Calculated properties

PET-OMat-S (machine-learned potential) run on MgGa₂GeN₄ in I4̄2m finished: isotropic shear modulus μ (Hill approximation) = 93.90 GPa, Hill-averaged Young's modulus = 234.3 GPa, second-order elastic constant C11 = 238.8 GPa, second-order elastic constant C12 = 108.5 GPa, second-order elastic constant C13 = 120.9 GPa, second-order elastic constant C33 = 216.4 GPa